Computed values

HSE06 run on rubidium copper plutonium selenide RbCuPu2Se4 (space group No. 63) finished: computed bandgap = 1.39 eV
r²SCAN+rVV10 run on Ba6Bi2SbP (space group No. 14) finished: computed bandgap = 0.94 eV